Task: estimate the r2SCAN with HSE06 band edges result for a ScSn2 contact on AlP(001) (remark: this method failed its lab check).
Answer: electron barrier 0.11 eV and hole barrier 2.15 eV

Task: estimate the r2SCAN+rVV10 with HSE06 band edges result for monolayer phosphorene on Co(0001) (remark: the sheet didn't stay whole; this method failed a lab check: a barrier's change between two contacts, against spectra).
Answer: electron barrier 0.622 eV and hole barrier 0.895 eV

Task: estimate the r2SCAN with HSE06 band edges result for PdCu3 on O-terminated diamond(001) (remark: this method failed its lab check).
Answer: electron barrier 3.29 eV and hole barrier 2.00 eV

Q: What does r2SCAN+rVV10 give for Pd(111) deposited on MoC(10−11)?
A: The work of separation is 4.10 J/m², the work of adhesion (at most twice the metal's surface energy) is 3.78 J/m², the contact angle is 0 degrees and the spacing is 2.12 Å.

Q: What does DFT-r2SCAN give for largely disordered Sr3Be on amorphous HfO2 with 7 O/nm² between them (remark: a learned potential made the glass; this method failed its lab check)?
A: The effective work function is 3.204 eV.

Q: What does r2SCAN+rVV10 give for the Au(111)/Hf(0001) interface?
A: The work of separation is 3.78 J/m², the shortest distance across is 2.73 Å and the contact potential is 0.75 eV.

Task: estimate the r2SCAN+rVV10 result for the BaNiF6(10-10)/Sc2O3(100) interface.
Answer: work of separation 1.05 J/m², shortest distance across 2.00 Å and interface dipole 1.41 eV

Task: estimate the DFT-HSE06 result for Be substituting for In at the TiN(001)/InP(001) interface (1.43×10¹⁴/cm²) (remark: the Fermi level reaches a band edge; a coarse k-mesh; an idealized interface; the same calculation in r2SCAN failed its lab check on Si and Ge).
Answer: shift of the electron barrier (doped less clean) 1.22 eV

Q: What does r2SCAN+rVV10 give for Os(0001) deposited on tetragonal zirconia-structured HfO2(101) (remark: this method failed a lab check: a work of adhesion's change between two substrates)?
A: The work of separation is 1.50 J/m², the work of adhesion (at most twice the metal's surface energy) is 1.50 J/m² and the contact angle is 126 degrees.

Q: What does r2SCAN+rVV10 give for the MoB(001)/Sr3SiO(010) interface (remark: this method failed a lab check: work of separation)?
A: The work of separation is 1.46 J/m².

Task: estimate the r2SCAN with HSE06 band edges result for ScRh3 on 6H-SiC(0001) (remark: this method failed its lab check).
Answer: electron barrier 0.97 eV and hole barrier 1.94 eV

Task: estimate the r2SCAN+rVV10 result for the Ag(111)/Nb4AlC3(0001) interface.
Answer: work of separation 3.11 J/m², shortest distance across 2.75 Å and contact potential 0.06 eV

Q: What does r2SCAN+rVV10 give for the TiAl3(001)/HfPdSn(110) interface (remark: this method failed a lab check: work of separation)?
A: The work of separation is 3.08 J/m².

Q: What does r2SCAN+rVV10 give for Cmcm CaAg(111) on P63/m Nb3Te4(11-20)?
A: The work of separation is 1.12 J/m², the shortest distance across is 2.82 Å and the contact potential is -1.33 eV.

Q: What does r2SCAN+rVV10 give for I-42d ZnGeAs2(110) on P-4m2 InGaAs2(112) [zincblende (110)], fit 2?
A: The work of separation is 1.53 J/m², the shortest distance across is 2.43 Å and the interface dipole is 0.19 eV.

Q: What does r2SCAN with hybrid band edges give for the a-Ho0.9Zr0.1O1.13N0.28/GaN interface (remark: a learned potential made the glass; 4f levels left out)?
A: The hole barrier is -0.373 eV.